Computed values

## Cs₂RuO₂Cl₄(100) surface (space group I4/mmm, #139), 14.5 Å film
r2SCAN results
ionization potential: 6.6 eV

## SrO (strontium monoxide), film, in (101̄1) orientation,, about 15 Å thick, with S for the outermost O
PBEsol results
ionization potential: 6.4 eV

## Cs₂PtF₆ (caesium hexafluoroplatinate(IV)) (space group Fm3̄m, #225), (110) surface plane, 9.5 Å film
vdW-DF-C09 results
ionization potential: 6.5 eV

## MnCr₂TeO₈(100) surface (space group Cmmm, #65), 9.5 Å film
HSE06 results
remark: not the ground state
ionization potential: 6.1 eV

## TeAsI (space group P2₁/m, #11), 2D slab, 1 layer
rMS-RPBEl results
ionization potential: 5.4 eV

## GaAl₂AsSb₂(100) surface (space group I4̄m2, #119), 6.4 Å film
r2SCAN+D3(BJ)-ATM results
ionization potential: 5.0 eV

## In2GaAs3 (space group Cmc21), (100) surface, 8.2 Å film
r2SCAN+D3(BJ) results
ionization potential: 5.3 eV

## Cs₂AgVS₄(010) surface (space group Fddd, #70), 10.5 Å film
r2SCAN results
ionization potential: 4.6 eV

## W₂S₃Te, Se at the S position (site 2 of 3) in a sheet, 4.17% Se
HSE06 results
remark: doubtful
ionization potential: 6.2 eV

## Hf2Zr3Se10 (space group C2/m), sheet, 2 layers
r2SCAN+D3(BJ)-ATM results
ionization potential: 5.9 eV

## cupric molybdate-III(001) surface (space group P1̄, #2), 17.4 Å film
HSE06 results
remark: not the ground state
ionization potential: 8.0 eV

## cubic calcium difluoride(311) surface, 9.8 Å film
r2SCAN+rVV10 results
ionization potential: 7.8 eV
experiment: CaF2 (Fm-3m): ionisation energy 11.96 eV (printed as work function, Fermi energy plus half the gap)

## CsGaBiH (space group P3m1), (11-20) surface, 6.8 Å film
PBEsol results
ionization potential: 3.7 eV

## Li₂ThBr₆ (space group P3̄1m, #162), 2D slab, 2 layers
r2SCAN+D3(BJ) results
ionization potential: 7.8 eV

## CrGeO₄(110) surface (space group I4₁md, #109), 4.4 Å film
r2SCAN results
ionization potential: 7.1 eV

## AgCuS (copper silver sulfide) (space group Pnma, #62), (100) surface plane, 7.9 Å film
BLYP+D3 results
ionization potential: 3.1 eV